First-principles data

model native oxide of Cu: Cu2O(100), bridging OH coverage 5.6 per nm², reaction C3H9OSi* + H* → C3H10OSi at a full inhibitor layer of (dimethylamino)trimethylsilane (bound by SiMe3(NMe2) + H* → SiC3H9* + C2H7N; 2.8 per nm²), supercell area of 1.43 nm²
functional: rev-vdW-DF2//r2SCAN+rVV10
remark: r2SCAN+rVV10 missed its lab check on layers' densities and losses
ΔE_r (products adsorbed on the surface): 1.84 eV
ΔE_rxn (separated products): 2.76 eV
energy cost of desorbing the volatile by-product: 0.91 eV

breaking of the silicon–silicon bond in Si(GeH3)(SiH3)(OH)-SiH3 (a molecular model of SiGe) by the F⁻ ion in water, associative attack at 1 molar etchant, with 3 more water molecules included explicitly
functional: r2SCAN-D4/SMD//B3LYP-D4
remark: this method missed its lab check; in ωB97M-V/SMD it lies below a neighboring minimum, so is no barrier from that side
relative Gibbs energy of the third transition state (hydrogen transfer, 25 °C, separated reactants = 0): 42.8 kJ mol⁻¹

gas-phase dissociation CHF2CH2 → CH2=CF2 + H, parent molecule: 2,2-difluoroethyl radical
functional: r2SCAN-D4//ωB97X-D3(BJ)
remark: not checked against measurements
dissociation energy at 0 K: 1.64 eV

interstitial Cl in non-crystalline InGaZnO4, where the charge -1 state is a chloride ion with Cl bound to one In at 2.64 Å and one Zn at 2.64 Å, Fermi energy at the conduction band edge, relative to half a Cl2 molecule
functional: HSE06
remark: a learned potential made the glass; not checked against measurements; one site in one model
defect formation energy, q = -1: -1.50 eV

P42/nmc tetragonal modification of HfO2, ε_xx = ε_yy = -3% referred to the polar phase's (001) plane, this phase's own lowest-energy orientation
functional: r2SCAN+rVV10
Hf effective coordination number: 6.5
mean bond length at Hf sites: 2.121 Å
O effective coordination number: 3.3
mean bond length at O sites: 2.121 Å

the reaction SiClF3* → SiF3* + Cl* on Si-terminated MnP-type RhSi(011) (axes b < a < c)
functional: rev-vdW-DF2
remark: this method missed its lab check
barrier height from the adsorbed reactant to the transition state: 0.68 eV
TS energy vs. gas-phase reactant: 0.38 eV

non-crystalline Al2O3 with 7.2 surface OH groups per square nanometer, reaction benzotriazole → C6H4N3* + H* (by N-H scission), supercell area of 1.11 nm²
functional: HSE06-D3(BJ)//r2SCAN+rVV10
remark: r2SCAN+rVV10 missed its lab check on barriers; a higher saddle may lie on the way; includes a surface proton's move; one patch of a glass that a learned potential made; other bonds change too; the slab has a lower form
activation energy E_a referenced to the adsorbed state: 0.54 eV

Ta substituting for Zr at the 180° domain wall on (010) in ferroelectric orthorhombic (Pca2_1) ZrO2, locally Pbca boundary, tetragonal motif reversed, polar layers not offset, defect with charge +1 at (0, 0, 0) in the paraelectric parent cell, 54 Å² of boundary per defect
functional: r2SCAN+rVV10
shortest bond length of Ta at its most favourable position at the domain wall: 1.92 Å
Bader charge of Ta at its most stable site at the domain wall: 3.04 e
shortest Ta bond length in the preferred domain: 1.91 Å
QTAIM (Bader) net charge of Ta in its favored domain: 3.04 e

non-crystalline TiO2 with 4.1 surface OH groups per square nanometer, reaction [C6H6N]* + Ti(NMe2)4 → NMe2* + [C6H6N]Ti(NMe2)3 (Ti(NMe2)4 = tetrakis(dimethylamido)titanium) at a full inhibitor layer of aniline (bound by aniline + OH* → C6H6N* + H2O; 2.7 per nm²), less one molecule per cell,, supercell area of 1.46 nm²
functional: rev-vdW-DF2//r2SCAN+rVV10
remark: not checked against measurements; one patch of a glass that a learned potential made
energy change of reaction from isolated reactants to adsorbed products: -0.77 eV
reaction energy between isolated reactants and isolated products: -0.04 eV

CsCl-type AgZn
functional: r2SCAN + spin-orbit coupling
remark: not checked against measurements
ballistic conductance per unit area across the (001) plane: 0.917 ×10¹⁵ S/m²
ballistic conductance per unit area across the (110) plane: 0.897 ×10¹⁵ S/m²
ballistic conductance per unit area across the (111) plane: 0.951 ×10¹⁵ S/m²
ballistic conductance per area, mean over all planes: 0.919 ×10¹⁵ S/m²

amorphous indium gallium zinc oxide with an atomic ratio of In:Ga:Zn = 5:1:6, Zn atom (bonded to 4 O at 1.89 to 2.04 Å), defect-free quenched configuration #1
functional: r2SCAN
remark: such values missed their lab check; a learned potential made the glass
⁶⁷Zn C_Q: -23.3 MHz
EFG tensor asymmetry: 0.21

an isolated pair of neutral C and Pb atoms, lowest electronic state found, relative to the separate atoms
functional: scalar-relativistic ωB97M-V
remark: not checked against measurements; lacks spin-orbit coupling, which matters here
interaction energy at a separation of 1.4 Å: 7.342 eV
interaction energy at a separation of 1.5 Å: 3.474 eV
interaction energy at a separation of 1.6 Å: 1.088 eV
interaction energy at a separation of 1.8 Å: -1.693 eV
interaction energy at a separation of 2 Å: -2.582 eV

gas-phase TaOI2 fragmenting into TaI2 and atomic oxygen
functional: CCSD(T)//ωB97X-D3(BJ)
remark: not checked against measurements; a ground state's spin is unsure
dissociation energy at 0 K: 8.20 eV

methylated a-SiO2 (SiOCH model) with 2.8 Si-CH3 and 1.4 OH per nm², reaction Ru(tmm)(CO)3 → Ru(tmm)(CO)2* + CO (Ru(tmm)(CO)3 = tricarbonyl(trimethylenemethane)ruthenium) at a full inhibitor layer of bis(dimethylamino)dimethylsilane (bound by SiMe2(NMe2)2 + H* → SiC4H12N* + C2H7N; 0.7 per nm²), A = 1.45 nm², P = 10 Pa
functional: transition-state theory on rev-vdW-DF2//r2SCAN+rVV10
remark: not checked against measurements; from a constrained structure, not a true saddle; one patch of a glass that a learned potential made; the constraint may raise the top; the slab may have a lower form; with estimated vibrations
log10 of the rate constant from the adsorbed state in s⁻¹ at 250 °C: -13.8

gas-phase dissociative ionization e⁻ + BMe2(OH) → BMe(OH) + CH3⁺ + 2 e⁻
functional: B2GP-PLYP-D3(BJ)//ωB97X-D3(BJ)
remark: not checked against measurements
thermodynamic threshold energy at 0 K: 14.09 eV

Ir(CH2CHCH2)(CO)3* ⟶ Ir(CH2CCH2)(CO)3* + H* at the Si-terminated (011) facet of IrSi (lattice constants b < a < c)
functional: harmonic transition-state theory on r2SCAN+rVV10//rev-vdW-DF2
remark: the same calculation in rev-vdW-DF2 missed its lab check on barriers
log10(k_f/s⁻¹) at 200 °C: -1.2
log10(k_f/s⁻¹) at 300 °C: 1.3
log10(k_f/s⁻¹) at 400 °C: 3.2
log10 of the reverse rate constant in s⁻¹ at 300 °C, per site at unit coverages: -3.6
common logarithm of the reaction probability per molecule striking the surface from the gas at 300 °C: 0.0

amorphous In-Zn-O with In:Zn = 1:1, Zn atom (neighbours O at 1.87, 1.90, 2.11 and 2.37 Å; nearest metal In at 3.15 Å; 1.92 Å from the defect) at an O vacancy (charge +1; the missing O was bonded to 1 In and 3 Zn; nearest metals In at 1.8 Å, Zn at 1.9 Å, Zn at 2.2 Å, Zn at 2.6 Å and Zn at 3.3 Å)
functional: HSE06 on r2SCAN geometries
remark: a learned potential made the glass; it may ionize in a larger cell; this form is never the stable one in HSE06
s-like net spin within the atom's PAW radius: 0.004 electrons
l = 1 projected spin population in the atom's PAW augmentation sphere: 0.011 electrons
d-projected spin population within the atomic PAW sphere: 0.010 electrons

monoclinic ZrO2 in P21/c, C on O's site next to Nb on Zr's site, charge -1, at a 4-fold site of O, C1 symmetry, local vibrational mode: the only one, mainly a stretch of Nb-C
functional: HSE06 at r2SCAN's lattice
remark: its lab check passed, but had no case like this
wave number within the harmonic approximation: 906 cm-1

wurtzite Al0.75Sc0.25N with Y on 16.7% of the cation sites, (0001) film at +1% biaxial strain, one quasi-random Al28Sc12Y8N48 cell, uniform polarization reversal through the layered hexagonal structure
functional: PBEsol
remark: not checked against measurements
activation barrier for ferroelectric switching: 142.3 meV per formula unit
reaction energy of polarization switching, E_final − E_initial, without dopant rearrangement: -0.2 meV per formula unit

decomposition of adsorbed SiHN(C(CH3)(NCH(CH3)2))(CH(CH3)2) to adsorbed SiN(C(CH3)(NCH(CH3)2))(CH(CH3)2) and adsorbed H on Cu(111)
functional: rev-vdW-DF2
remark: this method missed its lab check
barrier height from the adsorbed reactant to the transition state: 0.31 eV

GaAs in F-43m, ordered alloy with phosphorus at a site fraction x = 1/4 on the arsenic sublattice, charge-neutral Ga4As3P cell with P-43m symmetry, sheared on the (111) plane in the [11-2] direction, remaining stresses relaxed to zero
functional: r2SCAN
deformation energy (42% strain in shear): 297.2 meV/atom
deformation energy (45.5% strain in shear): 329.9 meV/atom
deformation energy (49% strain in shear): 361.7 meV/atom

MoCl3–MoSi2(110) adsorption system (tetragonal substrate, molybdenum/silicon surface termination)
functional: detailed balance with unit sticking on optB88-vdW//rev-vdW-DF2
remark: the same calculation in rev-vdW-DF2 missed its lab check on binding energies
log10 k_des (s⁻¹) at 200 °C: -31.3
log10 k_des (s⁻¹) at 300 °C: -22.8
log10 k_des (s⁻¹) at 400 °C: -16.8

Al(C2H5)I on Al-terminated θ-CuAl2(001)
functional: rev-vdW-DF2
remark: this method missed its lab check
formation energy ΔE_f with respect to solid aluminum and gaseous CH4, HI and H2: -0.75 eV

amorphous indium gallium zinc oxide with an atomic ratio of In:Ga:Zn = 2:2:1, In atom (bonded to 5 O at 2.06 to 2.21 Å), defect-free quenched configuration #6
functional: r2SCAN
remark: such values missed their lab check, which had only other elements; a learned potential made the glass; the sign means little, as η is near 1
¹¹⁵In quadrupolar coupling constant C_Q: -207 MHz
EFG tensor asymmetry: 0.96

AlP in F-43m, Sb_Al at the ISF on the (111) plane, charge state 0
functional: r2SCAN (VASP)
remark: not checked against measurements
segregation energy at the site closest to the fault plane (negative = bound): -0.219 eV
change in the fault energy per 1% of sites (of the Al sites, estimated for a dilute random solution): -4.4 mJ/m²

Si in Fd-3m, substitutional C on the Si site at the 30° Shockley partial dislocation, Burgers vector 1/6⟨112⟩, line along ⟨110⟩, glide plane (111), core structure: glide set, with its core atoms paired along the line, one defect per 15.4 Å of line
functional: HSE06 on r2SCAN geometries
remark: the same calculation in r2SCAN missed its lab check
binding energy to the dislocation in charge state 0 (positive = attractive): 0.66 eV

the reaction SiF3I* → SiF3* + I* on Si-terminated C49-TiSi2(021) (axes a < c < b)
functional: harmonic transition-state theory on RPBE//rev-vdW-DF2
remark: the reactant is unbound in this method, so this means little
log10(k_f/s⁻¹) at 200 °C: 5.9
log10(k_f/s⁻¹) at 300 °C: 7.0
log10(k_f/s⁻¹) at 400 °C: 7.8

polar orthorhombic HfO2 with Ti substituting for 9.38% of the cations, 0 GPa, one Hf29Ti3O64 quasirandom supercell, spatially uniform +P to −P switching, tetragonal pathway
functional: r2SCAN+rVV10
remark: this method missed its lab check; the tetragonal structure is distorted; real films switch at far lower fields
theoretical intrinsic coercivity from the steepest slope of the polarization-reversal path, forward: 11.7 MV/cm
homogeneous-switching coercive field from the path's steepest slope, backward: 19.1 MV/cm

polar Pca2_1 Hf0.5Zr0.5O2(001) slab between two RuAl(110) electrodes held at the same potential, 8 cation planes thick, ordered alloy, CsCl-type RuAl strained to fit the film, abrupt single-domain model, polarization counted from cubic fluorite, polarized from bottom to top, with one O moved from the film's outermost layer into the electrode at the bottom interface, one per 79 Å², neutral cell, planes counted from the interface that the polarization points away from
functional: r2SCAN+rVV10
remark: not checked against measurements
out-of-plane polar displacement of cations relative to anions in cation layer 2: 0.29 Å
out-of-plane polar displacement of cations relative to anions in cation layer 3: 0.29 Å
out-of-plane polar displacement of cations relative to anions in cation layer 4: 0.30 Å
out-of-plane polar displacement of cations relative to anions in cation layer 5: 0.30 Å
out-of-plane polar displacement of cations relative to anions in cation layer 6: 0.30 Å
out-of-plane polar displacement of cations relative to anions in cation layer 7: 0.31 Å

Al3Sc in Pm-3m, freestanding 0.61 nm thick membrane with (100) surface orientation, made, 3 atomic layers thick, Al-terminated top and bottom, top side covered with 6 ordered N adatoms per nm²
functional: r2SCAN
DOS at E_F per conductor atom: 0.359 states/(eV atom)

zinc- and silicon-codoped wurtzite AlN, with 8.33% and 8.33% of cation sites occupied, respectively, (0001)-oriented film at +1% biaxial strain, single Al40Zn4Si4N48 special quasirandom structure, monodomain
functional: PBEsol
remark: not checked against measurements
C11: 351 GPa
C12: 121 GPa
C13: 105 GPa
C33: 324 GPa
C44: 109 GPa

amorphous HfO2 film on a monolayer of WSe2, model's only Hf atom bonded to six O and one Se in the amorphous HfO2 in a stack
functional: PBEsol on HSE06+D3(BJ) geometries
remark: atoms' shifts narrowly missed their lab check; one small model of the interface; the frozen core made Hf's shifts 21% too large in test molecules
Hf 4f binding energy shift in the initial-state approximation, relative to the average binding energy in the interior of the amorphous HfO2: -0.04 eV